Computed values

According to SCAN, bismuth orthoniobate (space group Cmc2_1, No. 36) has a magnetic moment of 0.00 μ_B/atom. According to r2SCAN, Ga2ReN3 (space group Cm) has a mean atomic volume of 11.4 A^3/atom. According to r2SCAN, TiFeAl2(110) surface (space group I4/mmm, No. 139) (remark: perhaps lowered by a distortion) has a specific surface energy of 1.88 J/m². According to r2SCAN, Y2MoN4 (space group Pnma, No. 62) has a mean atomic volume of 14.8 A^3/atom. According to r2SCAN+rVV10, Rb3NbTe4(310) surface (space group I-43m, No. 217) (remark: perhaps lowered by a distortion) has a specific surface energy of 0.32 J/m². According to r2SCAN, Cu3GaO3 (space group P1) has a mass density of 6.69 g/cc, an E_compound − E_competing phases of 33 meV/atom, an atomisation energy per atom of 4.34 eV/atom and a density of states at the Fermi energy of 0.07 per eV per atom. According to r2SCAN+rVV10, Au3SeF (space group P6_3/mmc, No. 194) has a mean atomic volume of 19.5 A^3/atom. According to r2SCAN, TiFeAl (space group I4mm) has a mean atomic volume of 14.0 A^3/atom. At the r2SCAN+rVV10 level, NiSi2Sb (space group C2/m) shows a mean atomic volume of 17.7 A^3/atom. At the r2SCAN+rVV10 level, Ti(CO3)2 (space group Pa-3) shows a mean atomic volume of 11.6 A^3/atom. According to HSE06, Ba7SrTi8O24 (space group I4mm) has a mean atomic volume of 12.8 A^3/atom. At the derived from G₀W₀@HSE06 level, ordered Hg0.5Zn0.5F2 (space group I4_1/a, No. 88) shows a band gap increase from HSE06 to G0W0 of 1.79 eV. According to r2SCAN, BaNi2Fe2N4 (space group Pm) has a mass density of 6.06 g/cc, an E_compound − E_competing phases of 79 meV/atom, an atomisation energy per atom of 4.70 eV/atom and a density of states at the Fermi energy of 0.22 per eV per atom. According to HSE06, CdCo3S4 (space group P3m1, No. 156) has a calculated smallest direct band-gap energy E_g,dir of 2.73 eV. At the r2SCAN level, the (11-20) surface of MnFe6 (space group P-6m2) shows a workfunction of 4.03 eV. At the r2SCAN+rVV10 level, Zn4SnP4 (space group P42/nmc) (no spin) shows a mass density of 4.68 g/cc and an atomisation energy per atom of 2.96 eV/atom. According to r2SCAN+U+rVV10, TlNiInI6 (space group P-1) (remark: the magnetic order is undecided) has a magnetic moment of 0.22 μ_B/atom. According to r2SCAN, Cs3Au3Bi2(100) surface (space group P2_1/m, No. 11) (remark: perhaps lowered by a distortion) has a specific surface energy of 0.16 J/m². At the r2SCAN level, Au3AlO4 (space group Cmmm, No. 65) (remark: with spin-orbit coupling) shows an E_compound − E_competing phases of 112 meV/atom. According to r2SCAN, iron trialuminide(100) surface (space group P4/mmm, No. 123) has a workfunction of 3.72 eV. According to r2SCAN, Co8Pd (space group I4/mmm, No. 139) has a shear modulus of 97 GPa and an E of 250 GPa. According to r2SCAN+rVV10, LaCuSiTe4 (space group P4/nbm) has a ΔE_f of -0.70 eV/atom. According to r2SCAN, Mo3BN5 (space group Pbam, No. 55) (remark: the magnetic order is undecided) has a maximum atomic magnetic moment μ_max of 0.17 μ_B, a μ_0M of 0.05 T, an abs(P(E_F)) of 22 % and a magnetic energy difference ΔE = E_other − E_FM (lowest-energy other order) of 0.0 meV per magnetic atom. According to r2SCAN, Cu9Ge (space group R-3, No. 148) has a mean atomic volume of 11.8 A^3/atom.